DFT results

| Compound | Symmetry | System | Method | Remark | Result |
|---|---|---|---|---|---|
| MgSc2CSn | P4/mmm | - | BEEF-vdW | - | bulk modulus K 90 GPa |
| SrAg2SnSe4 | I-42m | - | PBEsol | - | E_form -0.6 eV/atom |
| Al5NAs2P2 | R3m | - | PET-OMat-S (machine-learned potential) | - | lowest optical-branch frequency at the BZ center (negative for an imaginary mode) 53.01 cm-1 |
| Ga2Zn6Ag3BO12 | I222 | under biaxial strain of +2.25% in the (010) plane | HSE06 | - | calculated VBM–CBM gap 1.7 eV |
| CdMgTe2 | P-4m2 | - | PBEsol | - | bulk modulus K 39 GPa |
| FeCaTeO6 | P312 | parallel (FM) spin order | PBEsol | - | largest local spin magnetic moment μ_spin 1.680 Bohr magnetons |
| Co8Fe | I4/mmm | +2% strain along the [100] axis, no transverse cell relaxation | PBEsol | doubtful | energy difference ΔE with respect to the unstrained lattice 4.816 meV/atom |
| KLiSn4Cl10 | I422 | at 4.5 GPa | PBEsol | - | cell volume per atom 22 Å3/atom |